Within r2SCAN+rVV10, the band of the skeletal bend at N bonded to two C, Hf and Si (mixed with the skeletal bend at Si bonded to two C, N and O; one mode per cell) at the reacting site after the step O-H* + SiMe2(NMe2)2 → O-SiMe2(NMe2)* + HNMe2 on hydroxylated monoclinic HfO2(-111), with 2.3 terminal OH and 2.3 bridging OH per nm² (1.3 nm² cell) (remark: such values missed their lab check in r2SCAN+rVV10; the product may have lower forms) is found to have a harmonic vibrational wavenumber ν̃ of 470 cm^-1 and a vibrational wavenumber in the harmonic approximation with hydrogen exchanged for deuterium of 405 cm^-1.